Simulation summary

According to r2SCAN meta-GGA, Au3PdBa2Ge4 (space group P-4m2, #115) has a cell volume per atom of 22.4 Å³ per atom.
At the r2SCAN meta-GGA level, Ti10Ge6C (space group P-31m) shows an imaginary part of the dielectric constant due to interband transitions at 0.5 eV of 61, an imaginary part of the dielectric constant due to interband transitions at 0.75 eV of 33, an imaginary part of the dielectric constant due to interband transitions at 1 eV of 22, an imaginary part of the dielectric constant due to interband transitions at 1.25 eV of 21, an imaginary part of the dielectric constant due to interband transitions at 1.5 eV of 24 and an imaginary part of the dielectric constant due to interband transitions at 2 eV of 18.
According to r²SCAN+rVV10, Fe2CsS3 (space group Cmcm, #63) has an electron DOS mass mde of 13 m₀, an effective density of states in the conduction band at 300 K of 1.2e+21 cm^-3, a spacing of the two lowest conduction bands in the spin channel of the CBM of 0.00 eV, an effective mass of a hole (m*h) of 7.3 m₀, an effective hole mass for density of states calculations of 6.8 m₀ and an effective density of states in the valence band at 300 K of 4.4e+20 cm^-3.
According to r²SCAN+rVV10, LuLiCl4 (space group P2/c, #13) has an electron effective mass of 1.60 m₀.
According to r²SCAN+rVV10, AgTe (space group C2/m) has an average interband contribution to Im(ε) in the 800–2500 nm range of 12.
According to r2SCAN meta-GGA, Ag2ZnF5 (space group Cmcm) has an Ag 4d electron count per atom (filled states) of 9.6, an occupied Ag 4d band center relative to the Fermi level of -2.01 eV, a Zn 3d electron count per atom (filled states) of 9.9, an occupied Zn 3d band center relative to the Fermi level of -4.49 eV, a F 2p electron count per atom (filled states) of 5.7 and an occupied F 2p band center relative to the Fermi level of -4.03 eV.
According to HSE06 hybrid DFT, Ru2NbTaLi2Ge2 (space group P-4m2, #115) has a computed Eg (direct) of 2.05 eV, a computed Eg^SOC of 1.02 eV and a computed minimum vertical band gap in the presence of SOC of 1.94 eV.
According to r²SCAN+rVV10, CrY6Sb2 (space group P-62m, #189) has a dNN(Y–Cr) of 2.94 Å and a dNN(Y–Sb) of 3.18 Å.
According to r²SCAN+rVV10, La2(C4O4)(SO4)2·4H2O (space group P21/c) has an E_form of -1.59 eV atom⁻¹.
At the r2SCAN meta-GGA level, ZnCoY3 (space group C2/m, #12) shows an E_form of -0.12 eV atom⁻¹.
According to r2SCAN meta-GGA, Cu3La3As4 (space group I-43d, #220) has a mean net atomic charge of La from Bader analysis of 1.59 e, a mean net atomic charge of Cu from Bader analysis of -0.13 e and a mean net atomic charge of As from Bader analysis of -1.09 e.
According to r2SCAN meta-GGA, Ta2FeCo (space group Amm2) has a 400–700 nm absorption cross section per volume of a sphere in water in the small-particle limit of 9.2 μm²/μm³ and a 700–1350 nm absorption cross section per volume of a sphere in water in the small-particle limit of 3.7 μm²/μm³.